| Crystal | Space group | Case | Functional | Ionization energy [eV] |
|---|---|---|---|---|
| chalcopyrite BeSnAs2 | I-42d | (110) surface, ending in As over BeSn, from the bulk band edges | HSE | 5.26 |